DFT results

DFT (r2SCAN) gives an O atom (bonded to 1 In and 3 Zn; 2.69 Å from the defect) at interstitial H (charge -1; as H on metal; nearest metals In at 1.7 Å, Zn at 2.4 Å, Zn at 2.4 Å, Zn at 2.5 Å and In at 2.8 Å) in non-crystalline In–Ga–Zn oxide with [In]:[Ga]:[Zn] = 3:1:2 (remark: such values missed their lab check; a learned potential made the glass; usually not the lowest form at this charge) a quadrupole coupling C_Q of ¹⁷O of 4.06 MHz and a field-gradient asymmetry η of 0.74.
HSE06 on r2SCAN geometries gives an O atom (bonded to 3 Ga; 3.13 Å from the defect) at interstitial H (charge -1; as H on metal; nearest metals Zn at 1.7 Å, In at 1.9 Å, Zn at 2.3 Å, Zn at 2.9 Å and Ga at 3.1 Å) in non-crystalline In–Ga–Zn oxide with [In]:[Ga]:[Zn] = 1:1:2 (remark: such values missed their lab check; a learned potential made the glass; usually not the lowest form at this charge; includes a lasting rearrangement of the glass) a quadrupole coupling C_Q of ¹⁷O of 5.71 MHz.
LAK on r2SCAN geometries predicts that an O atom (bonded to 1 In, 1 Ga and 1 Zn; 2.15 Å from the defect) at interstitial H (charge -1; as a hydroxyl; nearest metals In at 2.5 Å, In at 2.7 Å, Zn at 2.8 Å, In at 2.8 Å and In at 3.1 Å) in low-density amorphous structure of InGaZnO₄ at 5.24 grams per cubic centimetre (remark: such values missed their lab check; a learned potential made the glass; metals trap two of the electrons, and in HSE06 such forms are almost never as stable as charge +1; includes a lasting rearrangement of the glass) has a quadrupole coupling C_Q of ¹⁷O of 4.57 MHz.
HSE06 on r2SCAN geometries predicts that an O atom (bonded to 4 Zn; 3.59 Å from the defect) at interstitial H (charge +1; as a hydroxyl; nearest metals Zn at 2.5 Å, Zn at 2.5 Å, Zn at 2.7 Å, Zn at 2.9 Å and Zn at 3.2 Å) in amorphous gallium zinc oxide with an atomic Ga:Zn ratio of 1:2 (remark: such values missed their lab check; a learned potential made the glass; includes a lasting rearrangement of the glass; the sign means little, as η is near 1) has a quadrupole coupling C_Q of ¹⁷O of 1.62 MHz.
DFT (r2SCAN) gives an O atom (neighbours Ga at 1.90 Å (which has 3 O), Ga at 1.90 Å (5 O), Ga at 1.91 Å (4 O); H at 2.21 Å; 1.67 Å from the defect) at an O vacancy holding one H (charge -1; as H on metal; the missing O was bonded to 3 Ga; nearest metals Ga at 1.8 Å, Ga at 1.9 Å, Ga at 2.3 Å, Zn at 3.1 Å and Zn at 3.2 Å) in amorphous gallium zinc oxide with an atomic Ga:Zn ratio of 1:1 (remark: such values missed their lab check; a learned potential made the glass; metals trap two of the electrons, and in HSE06 such forms are almost never as stable as charge +1) a quadrupole coupling C_Q of ¹⁷O of 4.49 MHz and a field-gradient asymmetry η of 0.80.
DFT (r2SCAN) predicts that an O atom (bonded to 1 In, 2 Ga and 1 Zn at 1.90 to 2.27 Å) in non-crystalline In–Ga–Zn oxide with [In]:[Ga]:[Zn] = 5:1:3 (defect-free, quenched sample 2) (remark: such values missed their lab check; a learned potential made the glass) has a quadrupole coupling C_Q of ¹⁷O of 3.06 MHz and a field-gradient asymmetry η of 0.70.
LAK on r2SCAN geometries gives an O atom (bonded to 1 In and 3 Zn; 2.93 Å from the defect) at an O vacancy holding one H (charge +1; as H on metal; the missing O was bonded to 3 In and 1 Zn; nearest metals Zn at 2.0 Å, In at 2.1 Å, In at 2.2 Å, In at 2.7 Å and Zn at 2.8 Å) in amorphous In-Zn oxide (In:Zn = 1:3) (remark: such values missed their lab check; a learned potential made the glass) a quadrupole coupling C_Q of ¹⁷O of 2.88 MHz.
HSE06 on r2SCAN geometries predicts that an O atom (bonded to 4 Zn; 3.51 Å from the defect) at interstitial H (charge -1; as a hydroxyl; nearest metals Zn at 2.4 Å, Zn at 2.4 Å, Zn at 2.4 Å, Ga at 2.9 Å and Zn at 2.9 Å) in amorphous Ga-Zn oxide (Ga:Zn = 1:5) (remark: such values missed their lab check; a learned potential made the glass; metals trap two of the electrons, and in HSE06 such forms are almost never as stable as charge +1) has a quadrupole coupling C_Q of ¹⁷O of -0.92 MHz.